First-principles data

With HSE06, we obtain for S substituting for P (site 4 of 4) in Zr7P4 (space group P-1) (1 in 16) a DOS near E_F (about ±0.4 eV) of 0.464 states/eV per atom. With r²SCAN, we obtain for TiGaAl (space group I41/amd) a DOS near E_F (about ±0.4 eV) of 0.412 states/eV per atom.